As₂PCl in P3m1; PBE+D3(BJ); atomic volume: 20.4 Å³ per atom
GaInCu₂O₄ in P-3m1; r2SCAN0; calculated bandgap: 2.62 eV